Computed values

Within HSE06+D3, ScZnAsO (#166) is found to have a calculated direct band gap of 1.17 eV and a density ρ of 5.56 g/cc.
Zn ZIF with 2-Br linkers containing Cl at the 4,5-positions was studied in PBE perturbation theory, where its refractive index (RI) equals 1.507.
Si: silicon with 2 C, 1 N and 1 H added, and 1 Si removed, structure d12921 was studied in r2SCAN, where its relative energy (starting structure = 0) equals -0.69 eV.
Within r2SCAN, pyrochlore Y2Pt2O7 is found to have a total magnetic moment per atom of 0.00 μB/atom.
Within r2SCAN, LiNb2Se4 (lithium niobium selenide) (#58) is found to have a total magnetic moment per atom of 0.00 μB/atom.
TaC on 1.8 nm HfO2 and 0.5 nm SiO2, oxygen plane with 1 C and 2 N, contact plane with 3 Hf and 1 W was studied in PBE, where its Vth equals -0.0115 V, its base-10 logarithm of the gate leakage current density equals -1.40 A/cm², its channel sheet charge density equals 13.7 10¹²/cm², its EWF equals 4.18 eV and its separation work equals 7.72 J/m^2.
Within r2SCAN+D4, ThTeF2 (#59) (gap: HSE06, wavelength: 500, thickness: 500) is found to have a calculated Kane energy parameter of the lowest vertical band-to-band transition of 0.00 eV.
The (100) surface plane of CuZn3Te4 (copper zinc telluride) (#31) was studied in PBE, where its surface energy γ equals 0.25 J/m^2.